DFT (r2SCAN) predicts that FKSe2Zr in P2_1/m has a heat of formation of -2.25 eV/atom.
DFT (r2SCAN) gives 2H-LiNbS2 in P6_3/mmc a hole eff. mass (directional harmonic avg.) of 0.609 mₑ.
hybrid DFT (HSE06) predicts that AlAs2Ga2Sb in Pm has a calculated maximum gap around the Fermi energy of 1.082 eV and a calculated highest occupied to lowest unoccupied eigenvalue gap of 1.082 eV.
HISS predicts that the (001) face of EuI2 (europous iodide) in Pnma (d_slab = 8.2 Å) has a calculated electronic band gap of 3.16 eV.
DFT (r2SCAN) gives the point defect In_Zn (next to 2 S and 2 Se) in SSeTeZn3 in C2 (sublattice concentration 1/15) a unit-cell parameter a of 5.803 Å, a length of lattice vector b of 17.12 Å, a lattice constant c of 4.138 Å, a ⟨d_NN⟩ (dopant site, 4-fold coordination) of 2.704 Å and an atomic volume change ΔΩ/Ω_0 of 2.544 %.
HISS predicts that the AgBaTe3V(001) surface in P2_1/m (d_slab = 9.5 Å) (remark: doubtful) has an electron affinity χ of 4.44 eV.
DFT-PBEsol gives GaMgPt2 in P6_3/mmc a heat of formation of -0.69 eV/atom.
DFT (r2SCAN) predicts that the N4Ti4V(001) surface in I4/m (d_slab = 6.3 Å) has a surface energy of 1.59 J/m².
HSE12 gives the (100) face of NaNiO2 (sodium nickel dioxide) in Pmmn (d_slab = 8.4 Å) a net magnetic moment μ of 0.42 μ_B/atom.
DFT (r2SCAN) gives the SeSr6Te5(010) surface in C2/m (d_slab = 13.9 Å) a surface energy of 0.63 J/m².
DFT (r2SCAN) predicts that GeSi10Sn3 in Cm has a DOS within ~0.4 eV of E_F of 0.077 states/eV per atom.
DFT (LDA) predicts that the AlBi2Ga(11-20) surface in R3m (d_slab = 11.2 Å) has an ionization potential of 4.28 eV.
DFT (r2SCAN) gives Y6TaNbO14 in C2 an atomic volume of 13.3 A^3/atom.
DFT-PBEsol gives the point defect Si_Co^{0} in CoRuSi2Y2 in P-4m2 (24-atom supercell, referenced to the pure elements) an E_f of 1.16 eV.
PET-MAD-S 1.6 (machine-learned potential) gives GeIr8La4Si7 in I-42m a heat of formation of -1.08 eV/atom.
DFT (LDA) gives CoRuSc2 in Fm-3m a DOS within ~0.4 eV of E_F of 0.863 states/eV per atom.
DFT (r2SCAN) gives Ca3Cu7MgZn in R3m an atomic volume of 16.8 A^3/atom.
DFT (r2SCAN) predicts that the Bi2F8Fe(010) surface in C2/m (d_slab = 7.3 Å) has a surface energy of 0.42 J/m².
DFT (r2SCAN) gives the point defect Fe_Bi in Ba4Bi3O12Sc in Im-3m (sublattice concentration 1/6) a DOS within ~0.4 eV of E_F of 0.088 states/eV per atom, a spin polarisation in the vicinity of the Fermi level of -20.26 %, a net spin magnetisation per cell of 4.598 μB and a maximum site-projected spin moment of 3.905 μB.
optPBE-vdW predicts that MoNb3Ru in Cmcm has a DOS within ~0.2 eV of E_F of 0.480 states/eV per atom.
DFT (r2SCAN) gives the MnNi2Zn(100) surface in I4/mmm (d_slab = 7.5 Å) a calculated electronic band gap of 0.00 eV.
As measured, undoped As2Te3 (C2/m) has a band gap of 1.0 eV (298 K). HSE06+D3(BJ) gives the point defect Ag_As (6-fold site) in α-arsenic(III) telluride (sublattice concentration 1/12) a calculated maximum gap around the Fermi energy of 0.491 eV and a calculated highest occupied to lowest unoccupied eigenvalue gap of 0.000 eV.
Measurements on bulk Ga2O3 (β, C2/m) find a smallest direct gap of 4.9 eV (ARPES). HISS gives the Rh2O3(II)-type gallia(100) surface (d_slab = 14.7 Å) a calculated direct band gap of 5.140 eV.
HSE12 predicts that the point defect V_Ge^{0} (6-fold site) in Ge2IrPt in P2_1/m (32-atom supercell) has a DOS within ~0.4 eV of E_F of 0.223 states/eV per atom.